amorphous SiO2 with 4.1 OH per 100 Å² of surface, reaction MoOF4 → MoOF3* + F* at a full inhibitor layer of (dimethylamino)trimethylsilane (bound by SiMe3(NMe2) + H* → SiC3H9* + C2H7N; 2.8 per nm²), less one molecule per cell,, at a gas pressure of 10 Pa, in a 1.45 nm² simulation cell
functional: transition-state theory on HSE06-D3(BJ)//r²SCAN+rVV10
remark: not checked against measurements; an unconfirmed saddle; one patch of a glass that a learned potential made; the product can fall back, so it assumes a further step that takes 1 s; the slab has a lower form; with estimated vibrations
log10 of the site-normalised net rate (s⁻¹) at 250 °C, parallel reactions not considered: -6.6
log10 of the site-normalised net rate (s⁻¹) at 400 °C, parallel reactions not considered: -8.2
log10 of the site-normalised net rate (s⁻¹) at 550 °C, parallel reactions not considered: -9.3

amorphous TiO2 with 4.1 OH per 100 Å² of surface, reaction O-H* + Ru(EtCp)2 → O-Ru(EtCp)* + EtCpH (Ru(EtCp)2 = bis(ethylcyclopentadienyl)ruthenium) at a full inhibitor layer of pyridine (bound by pyridine + H* → C5H6N*; 1.4 per nm²), at a gas pressure of 10 Pa, in a 1.46 nm² simulation cell
functional: transition-state theory on rev-vdW-DF2//r²SCAN+rVV10
remark: not checked against measurements; one patch of a glass that a learned potential made; the reference layer relaxed to a lower form; with estimated vibrations
log10 of the site-normalised net rate (s⁻¹) at 150 °C, parallel reactions not considered: -19.9
log10 of the site-normalised net rate (s⁻¹) at 250 °C, parallel reactions not considered: -16.4
log10 of the site-normalised net rate (s⁻¹) at 350 °C, parallel reactions not considered: -14.0

unpassivated a-Al2O3 slab without adsorbates, reaction HfCl4 → HfCl3* + Cl*, at a gas pressure of 10 Pa, in a 1.11 nm² simulation cell
functional: transition-state theory on rev-vdW-DF2//r²SCAN+rVV10
remark: this method missed its lab check on sticking probabilities; one patch of a glass that a learned potential made; the product can fall back, so it assumes a further step that takes 1 s
log10 of the site-normalised net rate (s⁻¹) at 150 °C, parallel reactions not considered: 1.9
log10 of the site-normalised net rate (s⁻¹) at 250 °C, parallel reactions not considered: 1.5
log10 of the site-normalised net rate (s⁻¹) at 350 °C, parallel reactions not considered: 1.3
log10 of the site-normalised net rate (s⁻¹) at 450 °C, parallel reactions not considered: 1.1

bare TiN(100) surface, reaction Ru(PhEt)(Et-chd) → Ru(PhEt)* + Et-chd* (Ru(PhEt)(Et-chd) = (1-ethyl-1,4-cyclohexadiene)(ethylbenzene)ruthenium) at a full inhibitor layer of 3-hexyne (bound by hexyne → C6H9* + ½ H2; 2.8 per nm²), less one molecule per cell,, at a gas pressure of 10 Pa, in a 1.78 nm² simulation cell
functional: transition-state theory on rev-vdW-DF2//r²SCAN+rVV10
remark: not checked against measurements; a by-product's leaving isn't counted; a spectator ligand has slipped on or left its metal; from a constrained structure, not a true saddle; with estimated vibrations
log10 of the site-normalised net rate (s⁻¹) at 150 °C, parallel reactions not considered: -19.6
log10 of the site-normalised net rate (s⁻¹) at 250 °C, parallel reactions not considered: -16.1
log10 of the site-normalised net rate (s⁻¹) at 350 °C, parallel reactions not considered: -13.7

bare Cu(111), reaction C2H5O* → C2H4O + H* at a full inhibitor layer of ethanol (bound by EtOH → C2H5O* + ½ H2; 4.7 per nm²), 1.48 nm² cell
functional: transition-state theory on optB88-vdW//r²SCAN+rVV10
remark: r2SCAN+rVV10 missed its lab check on layers' densities and losses
log10 of the site-normalised net rate (s⁻¹) at 150 °C, parallel reactions not considered: 3.3
log10 of the site-normalised net rate (s⁻¹) at 250 °C, parallel reactions not considered: 5.3
log10 of the site-normalised net rate (s⁻¹) at 350 °C, parallel reactions not considered: 6.6
log10 of the site-normalised net rate (s⁻¹) at 450 °C, parallel reactions not considered: 7.6

H-covered Ru(0001) (1 ML, fcc sites), reaction SiMe3(NMe2) → SiMe3* + NMe2* (SiMe3(NMe2) = (dimethylamino)trimethylsilane), at a gas pressure of 10 Pa, in a 1.01 nm² simulation cell
functional: transition-state theory on r²SCAN+rVV10
remark: this method missed its lab check on sticking probabilities; another reaction may be faster; the product can fall back, so it assumes a further step that takes 1 s; with estimated vibrations
log10 of the site-normalised net rate (s⁻¹) at 150 °C, parallel reactions not considered: -22.2
log10 of the site-normalised net rate (s⁻¹) at 250 °C, parallel reactions not considered: -20.5
log10 of the site-normalised net rate (s⁻¹) at 350 °C, parallel reactions not considered: -19.3
log10 of the site-normalised net rate (s⁻¹) at 450 °C, parallel reactions not considered: -18.5

amorphous HfO2 with 6.7 OH per 100 Å² of surface, reaction [C5H7O2]* + HfCp2Cl2 → Cl* + [C5H7O2]Hf(C5H5)2Cl* (HfCp2Cl2 = dichlorobis(cyclopentadienyl)hafnium) at a full inhibitor layer of acetylacetone (enol) (bound by Hacac + OH* → C5H7O2* + H2O; 3.3 per nm²), less one molecule per cell,, at a gas pressure of 10 Pa, in a 1.19 nm² simulation cell
functional: transition-state theory on r²SCAN+rVV10
remark: not checked against measurements; one patch of a glass that a learned potential made; the product can fall back, so it assumes a further step that takes 1 s; with estimated vibrations
log10 of the site-normalised net rate (s⁻¹) at 150 °C, parallel reactions not considered: -13.6
log10 of the site-normalised net rate (s⁻¹) at 250 °C, parallel reactions not considered: -13.6
log10 of the site-normalised net rate (s⁻¹) at 350 °C, parallel reactions not considered: -13.6

amorphous Si3N4 with 4.3 NH2 and 4.3 NH per nm², reaction NH2* + OctPO3H2 → C8H18O3P* + NH3 (OctPO3H2 = octylphosphonic acid), 2.33 nm² cell, gas at 10 Pa
functional: transition-state theory on rev-vdW-DF2//r²SCAN+rVV10
remark: this method missed its lab check on sticking probabilities; its edge-sharing tetrahedra may be unusually reactive; one patch of a glass that a learned potential made; other bonds change too; the slab has a lower form; with estimated vibrations
log10 of the site-normalised net rate (s⁻¹) at 150 °C, parallel reactions not considered: 4.2
log10 of the site-normalised net rate (s⁻¹) at 250 °C, parallel reactions not considered: 4.2
log10 of the site-normalised net rate (s⁻¹) at 350 °C, parallel reactions not considered: 3.9
log10 of the site-normalised net rate (s⁻¹) at 450 °C, parallel reactions not considered: 3.1

Mo (110), bare, reaction HfCp(OMe)3 → Hf(C5H5)(OMe)2* + OMe* (HfCp(OMe)3 = (cyclopentadienyl)trimethoxohafnium), at a gas pressure of 10 Pa, in a 1.12 nm² simulation cell
functional: transition-state theory on r²SCAN+rVV10
remark: this method missed its lab check on sticking probabilities; the product can fall back, so it assumes a further step that takes 1 s; with estimated vibrations
log10 of the site-normalised net rate (s⁻¹) at 150 °C, parallel reactions not considered: 3.4
log10 of the site-normalised net rate (s⁻¹) at 250 °C, parallel reactions not considered: 2.6
log10 of the site-normalised net rate (s⁻¹) at 350 °C, parallel reactions not considered: 2.1
log10 of the site-normalised net rate (s⁻¹) at 450 °C, parallel reactions not considered: 1.7

W (110), bare, reaction [C4H11OSi]* + Hf(NMe2)4 → NMe2* + [C4H11OSi]Hf(NMe2)3* (Hf(NMe2)4 = tetrakis(dimethylamido)hafnium) at a full inhibitor layer of methoxytrimethylsilane (bound by SiMe3(OMe) → SiC4H11O* + ½ H2; 2.7 per nm²), at a gas pressure of 10 Pa, in a 1.48 nm² simulation cell
functional: transition-state theory on optB88-vdW//r²SCAN+rVV10
remark: not checked against measurements; an unconfirmed saddle; the product can fall back, so it assumes a further step that takes 1 s; with estimated vibrations
log10 of the site-normalised net rate (s⁻¹) at 150 °C, parallel reactions not considered: -27.5
log10 of the site-normalised net rate (s⁻¹) at 250 °C, parallel reactions not considered: -26.0
log10 of the site-normalised net rate (s⁻¹) at 350 °C, parallel reactions not considered: -25.0